First-principles data

| Formula | Symmetry | System | Method | Remark | E_ZPL (electron capture, initial charge +2) [eV] | Franck–Condon shift for electron capture at charge +2 [eV] | avg. phonon energy (e⁻ capture at q = +2) [meV] | Lower bound to the Huang-Rhys S factor for electron capture at a centre in charge state +2 | Classical CC-diagram barrier to nonradiative electron trapping by a defect of charge +2 [eV] | Emission maximum assuming radiative electron capture by a center of charge +2 [eV] |
|---|---|---|---|---|---|---|---|---|---|---|
| bixbyite In2O3 | Ia-3 | Ir on In's site, on the 8a site with 6 O neighbours at a mean 2.18 Å | DD-RSH-CAM | a lower state may be missing | 1.87 | 0.85 | 72 | 11.8 | 0.31 | 1.02 |